crystal  symmetry  system  functional  remark  result
α-cristobalite SiO2(101) with 4.9 single silanols per nm²  -  reaction O-Mn(iPr-amd)* + NH3 → O-Mn(NH2)* + HiPr-amd (co-reactant's ligand exchange; following O-H* + Mn(iPr-amd)2 → O-Mn(iPr-amd)* + HiPr-amd; the grafted Mn is bonded to one O and one OH of the surface; iPr-amd = N,N'-diisopropylacetamidinato), 1.63 nm² cell  HSE06-D3(BJ)//r2SCAN+rVV10  not checked against measurements  adsorption energy before reaction (negative if bound) -0.85 eV; reaction energy (from the separated reactants to the separated products, at the best site found) 0.95 eV; reaction energy (from the separated reactants to the adsorbed products, before desorption) 0.05 eV
ZnS(110) (B3 structure) with a partially dissociated H2S layer (1:1 with surface Zn, one-third present as SH + H)  -  band of the rock of SH2 bonded to Zn (mixed with the wag of SH2 bonded to Zn; 3 modes per cell) at the reacting site before the step S-H* + MoO2Cl2 → S-MoO2Cl* + HCl, cell area 1.2 nm²  r2SCAN+rVV10  -  harmonic wavenumber of the band's lowest mode 586 cm-1; harmonic wavenumber of the band's highest mode 603 cm-1; harmonic wavenumber (as seen by a field normal to the surface) 592 cm-1; harmonic wavenumber (as seen by a field parallel to the surface) 602 cm-1
beta-Ga2O3  C2/m  C on O's site next to C on O's site, charge +1, at a 3-fold site of O, Ci symmetry, atom: one of the defect's two C, with 1 C and 2 Ga as neighbours  r²SCAN  -  single-atom (Einstein) wavenumber (stiffest axis, with all other atoms held) 1184 cm-1; single-atom (Einstein) wavenumber (middle axis, with all other atoms held) 596 cm-1; single-atom (Einstein) wavenumber (softest axis, with all other atoms held) 404 cm-1
the reaction SiH3Cl* → SiH3* + Cl* on Co/Si-terminated CoSi(100) precovered with 8.5 Cl per nm²  -  1.17 nm² cell  harmonic transition-state theory on optB88-vdW//rev-vdW-DF2  the same calculation in rev-vdW-DF2 missed its lab check on clean surfaces' barriers; the surface itself rearranges; the layer rearranges into a higher form than its reference, and a lower one may exist; the saddle has no imaginary mode on a rigid slab  log10 of the backward rate constant in s⁻¹ (300 °C, per site at unit coverages) -5.1
SiI2CH3* → CH3* + SiI2* on the Si-terminated HfSi(210) surface (b < c < a)  -  -  RPBE//rev-vdW-DF2  only an estimate, as no saddle converged  activation barrier from the adsorbed reactant 2.20 eV
subsurface interstitial F under the N-terminated ε-TaN(10-11) surface  -  the most weakly bound atom of an adsorbed layer of 9.5 F atoms/nm² (8 per cell), with the others left on the surface, most stable site up to 2.15 Å deep  rev-vdW-DF2  metastable, as a structure with another adatom moved lies lower  height of F above the clean surface's top atoms -2.09 Å; distance from F to the nearest Ta 2.07 Å; distance from F to the nearest N 2.32 Å; distance from F to the nearest other F of the layer 3.91 Å; Bader charge of F -0.77 e
Ni2Al3  P-3m1, #164  vacancy-assisted In migration, starting from an In_Ni–V_Ni pair, whose minimum-energy arrangement puts In on the Al sublattice  RPBE on r2SCAN geometries  the same calculation in r2SCAN missed its lab check; an upper bound  activation energy of diffusion at a fixed vacancy concentration 1.41 eV
reaction Si3H8* + F* → SiH3SiH2SiH2* + HF* on Si-terminated IrSi(011) (axes b < a < c) precovered with 5.1 F per nm²  -  surface cell area 1.57 nm²  rev-vdW-DF2  this method missed its lab check on clean surfaces' barriers; the barrier may be too high, as the path starts above the reactants' lowest state; the layer rearranges into a higher form than its reference, and a lower one may exist; only an estimate, as no saddle converged; the clean surface's value is doubtful; further bonds break past the saddle  energy of the transition state less that on the clean surface, both relative to the gas 0.54 eV
a single Ti adatom on bare TaC(100)  -  -  transition-state theory on r2SCAN+rVV10  this method missed its lab check on barriers; a lower route may have been missed; functionals disagree on its spin  rate per path of hopping in the easiest direction (25 °C) 7e+06 s⁻¹; rate per path of hopping in the easiest direction (100 °C) 8.7e+07 s⁻¹; rate per path of hopping in the easiest direction (250 °C) 1.5e+09 s⁻¹; rate per path of hopping in the easiest direction (400 °C) 7.4e+09 s⁻¹
antimony tritelluride (Sb2Te3)  -  primary Sb recoil, Bi2Te3-type, 6 Te nearest neighbours, 140 atoms, 0 K, lattice fixed at r2SCAN+rVV10, PKA launched about 3° off [000-1], 49° away from a bonded neighbour, passing 2.3 Å from the Sb atom lying 4.0 Å ahead, one run with an 5.76 eV PKA  r2SCAN molecular dynamics  -  kinetic energy of the struck atom (at 8.04 fs) 5.66 eV; kinetic energy of the struck atom (at 11.76 fs) 5.54 eV; kinetic energy of the struck atom (at 15.55 fs) 5.37 eV; kinetic energy of the struck atom (at 23.35 fs) 4.89 eV; kinetic energy of the struck atom (at 35.91 fs) 3.84 eV; kinetic energy of the struck atom (at 50.48 fs) 2.53 eV
β-phase Si3N4 (0001) surface functionalized with NH2 at 6.0 groups/nm² and NH at 6.0 groups/nm²  -  etch step (*N)2(*NH)Si(CF3) + HF(g) → (*N)2(*NH)SiF + CHF3(g) (HF replacing CF3), 1.50 nm² surface cell  HSE06-D3(BJ)//r2SCAN+rVV10  r2SCAN+rVV10 missed its lab check on barriers; a higher saddle may lie on the way; a lower path may exist  activation barrier (from the adsorbed state) 2.75 eV; transition-state energy (relative to the separated reactants) 2.11 eV; reverse barrier (from the adsorbed products) 4.16 eV
clean NiO(100)  -  ligand transfer O* + CCl4 → O-CCl3* + Cl*, which hands Cl to a top Ni atom (originally bonded to 5 O), 1.38 nm² surface cell  transition-state theory on rev-vdW-DF2//r2SCAN+rVV10  not checked against measurements; a spin crossing wasn't calculated; its electronic state is in doubt; other bonds change too  log10 of the rate of crossing the barrier in s⁻¹ (from the gas at 1 Torr, per free site, 150 °C) 3.6; log10 of the rate of crossing the barrier in s⁻¹ (from the gas at 1 Torr, per free site, 250 °C) 3.5; log10 of the rate of crossing the barrier in s⁻¹ (from the gas at 1 Torr, per free site, 350 °C) 3.4; log10 of the rate constant of crossing the barrier in s⁻¹ (from an intermediate, 150 °C) -4.3; log10 of the rate constant of crossing the barrier in s⁻¹ (from an intermediate, 250 °C) -0.9; log10 of the rate constant of crossing the barrier in s⁻¹ (from an intermediate, 350 °C) 1.4
La,Gd-codoped polar orthorhombic (Pca2_1) Hf0.5Zr0.5O2 with La on 6.25% and Gd on 6.25% of the cation sites and compensating vacancies on 3.12% of the O sites  -  unstressed, one Hf14Zr14La2Gd2O62 SQS, uniform polarization inversion, SA-type oxygen displacement across the cation planes, Pbcm structure on the path  r2SCAN+rVV10  this method missed its lab check; real films switch at far lower fields  intrinsic coercive field from the path's steepest slope (forward) 17.9 MV/cm; intrinsic coercive field from the path's steepest slope (backward) 31.0 MV/cm
•Si≡C3 defect near the interface of SiO2 on polar-face 4H-SiC in model 3  -  0.6 Å into the 4H-SiC from interface 1, the Si face, (0001), of 4H-SiC against SiO2, total charge 0, reaction: Si-H → bare Si + H on a nearby anion  HISS  one path at one site in one model; the same calculation in HSE06 missed its lab check  forward barrier 3.54 eV; reverse barrier 0.13 eV; reaction energy (final less initial state) 3.41 eV
chlorine-passivated Si(100)-2×1 surface with one chlorine atom on each dimer atom  -  etch step (*Ge)(*Si)SiCl2 + Cl(g) → (*Ge)SiCl3 + *Si• (Cl• breaking the Si-Si back bond; once the site has reacted with 1 Cl2; Ge in place of one of the site's Si neighbours), 1.18 nm² surface cell  r2SCAN+rVV10  not checked against measurements; includes the strain of a crowded layer; without the halogen atom's spin-orbit coupling  reaction energy (from the separated reactants to the product, at the best site found) -2.57 eV
4H-carborundum  -  complex formed by a C interstitial and a Sc substitutional on Si, cubic-like Si lattice site (k), N↑ − N↓ = 1 at charge 0 and 0 at charge -1 (moments in μB), local-minimum but not lowest-energy structure at charge -1  r²SCAN  from an extrapolated curve; such barriers missed their lab check, and real ones can be far lower  classical capture barrier from the configuration-coordinate curves (hole capture at charge -1) 0.77 eV
(2×1)-reconstructed Si0.5Ge0.5(100) with each dimer atom capped by a single H  -  Ta atom (bonded to H and 5 Cl) of intact adsorbed TaCl5, surface concentration Γ = 0.82 nm⁻²  HSE06 ΔSCF on r2SCAN+rVV10 geometries  its lab check passed, but had no case like this; one random arrangement of the alloy; its calibration, in a metal, may not carry over; less sure, as electrons probably drifted into a level that the hole pulls down; less sure for a transition metal in a compound  core-level Ta 4f7/2 binding energy (from the vacuum level of the adsorbate-free surface, calibrated to one measured line) 31.50 eV
an O vacancy with added 2 F near the interface of amorphous ZrO2 on amorphous Al2O3  -  0.1 Å into the amorphous Al2O3 from interface 1  r²SCAN  one site in one model; a metastable level in HSE06; the glass itself may hold the carrier; includes a wider rearrangement of the stack; its depth differs with its charge; the same calculation in HSE06 missed its lab check  transition level above valence band of amorphous ZrO2 (+1/0) 0.17 eV
unsupported 6-cation-layer Hf0.5Zr0.5O2 (001) slab cleaved from the tetragonal P42/nmc phase  -  Miller indices referred to a 3.6 × 3.6 × 5.2 Å cell, alternating Hf and Zr planes, 1 O adsorbed as peroxide per 26 Å² cell on each surface  PBEsol on r2SCAN+rVV10 geometries  not checked against measurements; it may have no barrier to the lower form; only metastable  surface energy (mean of both faces, relative to the crystal and free O2 at 0 K) 1.33 J/m²; energy relative to the bulk monoclinic (P21/c) phase and free O2 at 0 K 462.4 meV per cation; magnitude of the difference between its faces' vacuum levels 0.00 eV
SiBrCH3 adsorbed on Si-terminated ZrSi2(021) (c < a < b)  -  -  rev-vdW-DF2  -  shortest bond from adsorbate Si to surface Si 2.41 Å; shortest bond from adsorbate Si to surface Zr 3.29 Å; C-H bond length within the adsorbate 1.10 Å; C-Si bond length within the adsorbate 1.89 Å; Si-Br bond length within the adsorbate 2.32 Å
gas-phase silylation reaction CoCl2 + SiHCl3 → Co(SiCl3)Cl + HCl  -  -  r2SCAN-D4//ωB97X-D3(BJ)  not checked against measurements; the saddle lies below the separated products  activation enthalpy at 298 K (from separated reactants, quartet path) 96.0 kJ/mol
monoclinic hafnium dioxide  -  complex formed by interstitial H and a Ca substitutional on Hf, most stable geometry for each charge state  HSE  the pair may not be bound; not checked against measurements  change in formation energy at a hydrostatic volume change of -1.5% (charge -3, Fermi level at the valence band top) 273 meV; change in formation energy at a hydrostatic volume change of +1.5% (charge -3, Fermi level at the valence band top) -219 meV; change in formation energy at +2% biaxial strain in the (001) plane (charge -3, Fermi level at the valence band top) -510 meV; change in formation energy at -1% strain under uniaxial stress along [100] (charge -3, Fermi level at the valence band top) 186 meV; change in formation energy at +1% strain under uniaxial stress along [100] (charge -3, Fermi level at the valence band top) -187 meV
single H atom on free-standing monolayer 1H-WSe2 with two Se vacancies, one per face, as close together as possible  -  -  rev-vdW-DF2 on r2SCAN+rVV10 geometries  r2SCAN+rVV10 missed the one such barrier measured; only between two bound sites, not for getting free; partly strain, at r2SCAN+rVV10's lattice constant  barrier to pass through the sheet from where it lands 0.50 eV
bare (-111) surface of monoclinic ZrO2  -  W atom (in F4W; bonded to 4 F, and to 2 O of the surface) of the adsorbed product of the step WF5* → WF4* + F* (earlier: WF6 dissociates at its bond to F), surface concentration Γ = 0.75 nm⁻²  HSE06 ΔSCF on r2SCAN+rVV10 geometries  not checked against measurements; the product may have lower forms; less sure, as electrons probably drifted into a level that the hole pulls down; less sure for a transition metal in a compound  core-level W 4f7/2 binding-energy shift (relative to W bonded to 6 F in gaseous WF6) -4.42 eV
vaporization of 1/4 Cu4(O2CCF3)4(s) as CuC2F3O2(g)  -  ordered representation of a disordered molecular crystal, in space group P21/c, primitive cell containing 4 formula units  PBE0-D4//rev-vdW-DF2  the same calculation in rev-vdW-DF2 missed its lab check on differences between like compounds  static sublimation energy (no vibrations) 243.6 kJ/mol; sublimation enthalpy at 298 K (estimated as the static energy minus 2RT) 238.6 kJ/mol
theta-aluminium oxide  -  Si substitutional on Al, 4-coordinate Al site, mean Al–O bond length 1.77 Å, spin-only moments 1 μB (charge 0) and 0 μB (charge -1)  r²SCAN  one charge is never the lowest (negative U); such values missed their lab check  relaxation energy (charge 0, from the geometry of charge -1) 1.89 eV; Huang Rhys factor (charge 0, from the geometry of charge -1) 27; effective phonon energy (charge 0, along the 0/-1 configuration coordinate) 65 meV; effective phonon energy (charge -1, along the 0/-1 configuration coordinate) 68 meV; emission width at 0 K (hole capture at charge -1) 0.90 eV
a-GaZnO (Ga:Zn = 5:1)  -  Zn atom (bonded to 5 O; 3.68 Å from the defect) at interstitial H (charge +1; as a hydroxyl; nearest metals Ga at 2.4 Å, Ga at 2.5 Å, Ga at 2.5 Å, Zn at 3.0 Å and Ga at 3.1 Å)  HSE06 on r2SCAN geometries  such values missed their lab check; a learned potential made the glass  quadrupole coupling C_Q of ⁶⁷Zn 16.1 MHz
amorphous InGaZnO4  -  Zn atom (neighbours O at 2.08, 2.13, 2.15 and 2.15 Å; H at 1.58 Å; nearest metal Zn at 2.73 Å; 1.58 Å from the defect) at an O vacancy with one H 2.7 Å away (charge -1; as H on metal; the missing O was bonded to 1 In and 3 Zn; the metals nearest to the vacant site are In at 1.4 Å, Zn at 2.2 Å, Zn at 2.4 Å, Zn at 3.0 Å and In at 3.2 Å)  LAK on r2SCAN geometries  such values missed their lab check; a learned potential made the glass; metals trap two of the electrons, and in HSE06 such forms are almost never as stable as charge +1; includes a lasting rearrangement of the glass  quadrupole coupling C_Q of ⁶⁷Zn -24.1 MHz; field-gradient asymmetry η 0.82
ruthenium monoaluminide (RuAl)  Pm-3m, #221  interstitial Br, most favorable site, Br coordination: 2 Al + 4 Ru, host Al off-lattice, referenced to HBr with H2 as product  PBEsol on rescaled r2SCAN geometries  not checked against measurements; the small cell strains the interstitial, raising its energy  solution energy (without zero-point energy) 7.10 eV; solution energy (with zero-point energy from r2SCAN) 7.12 eV
hydroxylated (0001) slab of hexagonal La2O3 (OH coverage: 10.0 nm⁻²)  -  surface O atom (bonded to 3 La, and to Hf of the adsorbate; 1.0 Å below the adsorbate-free surface's top heavy atom) beside the adsorbed product of the step O-Hf(C5H5)(NMe2)2* + H2O → O-Hf(C5H5)(NMe2)(OH)* + HNMe2 (earlier: HfCp(NMe2)3 binds at O-H and loses NMe2 as HNMe2), surface concentration Γ = 0.83 nm⁻²  r2SCAN+rVV10  one of several forms of this termination; the surface is metastable, as it has a lower form; the product may have lower forms  shortest bond length O-La 2.44 Å; longest bond length O-La 2.53 Å; bond length O-Hf (to the adsorbate) 2.01 Å
trinickel aluminide (Ni3Al)  Pm-3m, #221  one N atom captured by the Ni monovacancy, N at a site neighboring 5 Ni  r²SCAN  run without spin, though r2SCAN would give the crystal moments; rough, from a coarse k-mesh  relaxation volume 4.0 Å³
amorphous In-Ga-Zn-O (In:Ga:Zn = 3:2:1)  -  O atom (bonded to 1 In, 1 Ga and 2 Zn; 3.88 Å from the defect) at interstitial H (charge -1; as H on metal; nearest metals In at 1.9 Å, In at 2.2 Å, In at 2.7 Å, In at 2.8 Å and Ga at 2.9 Å)  LAK on r2SCAN geometries  such values missed their lab check; a learned potential made the glass; usually not the lowest form at this charge  quadrupole coupling C_Q of ¹⁷O 2.49 MHz